First-principles data

DFT (PBEsol) predicts that Zn3Al2S5Se in R3 (-1.5% biaxial strain parallel to (0001)) has an energy relative to the unstrained cell of 2.968 meV/atom and a mean in-plane stress, positive in tension of -1.563 GPa. r²SCAN+D3(BJ) predicts that ordered Hf0.5Zr0.5S2 in P-3m1 (+0.75% biaxial strain parallel to (0001)) has an energy relative to the unstrained cell of 1.248 meV/atom and a mean in-plane stress, positive in tension of 1.273 GPa. MACE-MPA-0+D3(BJ) (machine-learned potential) gives AlRhF6 in R-3 (+1.5% strain applied along the [1-100] axis) an energy relative to the unstrained cell of 0.431 meV/atom and a uniaxial stress, positive in tension of 0.785 GPa. PBEsol+D3 gives Ca4AsSbO in I4mm (+1.6% biaxial strain parallel to (100)) an energy relative to the unstrained cell of 4.341 meV/atom and a mean in-plane stress, positive in tension of 1.797 GPa. DFT (PBEsol) gives BSi2As in I-42d (-0.5% biaxial strain parallel to (100)) an energy relative to the unstrained cell of 0.558 meV/atom and a mean in-plane stress, positive in tension of -1.119 GPa. r2SCAN meta-GGA predicts that Ba4Zr3PbO12 in Im-3m (+0.8% strain applied along the [111] axis) has an energy relative to the unstrained cell of 0.638 meV/atom and a uniaxial stress, positive in tension of 1.693 GPa. DFT-LDA gives HgPbSe2 in P-4m2 (+2% biaxial strain in the (110) plane) an energy relative to the unstrained cell of 1.121 meV/atom and a mean in-plane stress, positive in tension of 0.268 GPa. GFN1-xTB (tight binding) gives SiN2 in Pa-3 (+2% uniaxial strain along [111]) an energy relative to the unstrained cell of 5.880 meV/atom and a uniaxial stress, positive in tension of 12.14 GPa. r2SCAN meta-GGA predicts that ferroelectric orthorhombic hafnium dioxide (-3% strain applied along the [010] axis) has an energy relative to the unstrained cell of 10.81 meV/atom and a uniaxial stress, positive in tension of -9.987 GPa. r²SCAN+D3(BJ) predicts that aluminium monotelluride (AlTe) in R-3m (-1.5% biaxial strain parallel to (0001)) has an energy relative to the unstrained cell of 4.041 meV/atom and a mean in-plane stress, positive in tension of -1.411 GPa. PET-OMAD-S (machine-learned potential) predicts that GeSi3 in R-3 (+0.5% uniaxial strain along [0001]) has an energy relative to the unstrained cell of 0.114 meV/atom and a uniaxial stress, positive in tension of 0.431 GPa. Hartree-Fock predicts that γ-Ge3N4 in Fd-3m (-1% uniaxial strain along [001]) has an energy relative to the unstrained cell of 1.151 meV/atom and a uniaxial stress, positive in tension of -3.832 GPa. rigid-ion Morse (force field) gives Ba4Ge3O10 in I4/mmm (-0.75% strain applied along the [110] axis) an energy relative to the unstrained cell of 0.512 meV/atom and a uniaxial stress, positive in tension of -1.702 GPa. PET-OMat-S+D3(BJ) (machine-learned potential) gives AlBNP in Pmc21 (+3% biaxial strain in the (100) plane, other dimensions held) an energy relative to the unstrained cell of 26.35 meV/atom and a mean in-plane stress, positive in tension of 11.44 GPa. SevenNet-l3i5+D3(BJ) (machine-learned potential) predicts that Hf2PtSe3STe2 in Cm (+2% biaxial strain parallel to (001)) has an energy relative to the unstrained cell of 5.140 meV/atom and a mean in-plane stress, positive in tension of 1.672 GPa. DFT (PBEsol) gives CsSiS3 in P-1 (+0.75% strain applied along the [100] axis) an energy relative to the unstrained cell of 0.389 meV/atom and a uniaxial stress, positive in tension of 0.600 GPa. MACE-MPA-0 (machine-learned potential) gives B2 PdAl ([110]–[001] shear strain: +1.12%) an energy relative to the unstrained cell of 0.431 meV/atom and a shear stress of 0.861 GPa. DFT (PBEsol) gives InAlAsSb in Pmm2 (-2.4% biaxial strain parallel to (100)) an energy relative to the unstrained cell of 11.59 meV/atom and a mean in-plane stress, positive in tension of -2.648 GPa. r²SCAN+D3(BJ)-ATM gives calcium trisulfide (CaS3) in Aea2 (-2.25% (001) biaxial strain, out-of-plane dimension fixed) an energy relative to the unstrained cell of 7.562 meV/atom and a mean in-plane stress, positive in tension of -2.595 GPa. DFT (PBEsol) gives Pb4SnTe5 in R-3m (-2% biaxial strain parallel to (0001)) an energy relative to the unstrained cell of 5.396 meV/atom and a mean in-plane stress, positive in tension of -1.335 GPa. MS-PBEl predicts that NbPtGa in F-43m (uniaxial strain ∥ [001]: +2%, transverse dimensions constant) has an energy relative to the unstrained cell of 5.033 meV/atom and a uniaxial stress, positive in tension of 4.532 GPa. DFT-LDA predicts that tetragonal PdO in P42/mmc (+2% uniaxial strain along [001]) has an energy relative to the unstrained cell of 2.867 meV/atom and a uniaxial stress, positive in tension of 3.835 GPa. CHGNet 0.3.0 (machine-learned potential) gives T′-lanthanum copper oxide (-1.5% biaxial strain parallel to (100)) an energy relative to the unstrained cell of 2.833 meV/atom and a mean in-plane stress, positive in tension of -2.080 GPa. DFT-LDA predicts that diboron trisulfide (B2S3) in Cmc21 (+0.5% strain applied along the [100] axis) has an energy relative to the unstrained cell of 0.166 meV/atom and a uniaxial stress, positive in tension of 0.881 GPa. PET-OMat-S (machine-learned potential) predicts that L21 Co2MnGa (+3% strain applied along the [111] axis) has an energy relative to the unstrained cell of 9.772 meV/atom and a uniaxial stress, positive in tension of 8.621 GPa. r2SCAN meta-GGA gives ScAl2N3 in P-6m2 (-0.75% strain applied along the [1-100] axis) an energy relative to the unstrained cell of 0.348 meV/atom and a uniaxial stress, positive in tension of -1.257 GPa. DFT (PBEsol) predicts that ordered Sn0.1Ge0.3Si0.6 in Imm2 (+1.5% biaxial strain parallel to (100)) has an energy relative to the unstrained cell of 5.119 meV/atom and a mean in-plane stress, positive in tension of 2.435 GPa. rev-vdW-DF2 predicts that AlB2N3 in Cm (-1% biaxial strain in the (001) plane) has an energy relative to the unstrained cell of 3.000 meV/atom and a mean in-plane stress, positive in tension of -5.446 GPa. r2SCAN meta-GGA predicts that monoclinic gallia (-1% biaxial strain parallel to (001)) has an energy relative to the unstrained cell of 2.332 meV/atom and a mean in-plane stress, positive in tension of -3.546 GPa. PBEsol+D3(BJ) gives MgZn4S3Se2 in R3m (+1.2% strain applied along the [1-100] axis) an energy relative to the unstrained cell of 1.120 meV/atom and a uniaxial stress, positive in tension of 0.910 GPa. r2SCAN meta-GGA gives In2Ga2As3Sb in P3m1 (+1% biaxial strain in the (0001) plane) an energy relative to the unstrained cell of 2.049 meV/atom and a mean in-plane stress, positive in tension of 1.187 GPa. PET-OMat-S (machine-learned potential) gives InAl2B2As5 in R3m (+2.25% shear strain between [11-20] and [0001]) an energy relative to the unstrained cell of 1.070 meV/atom and a shear stress of 0.766 GPa.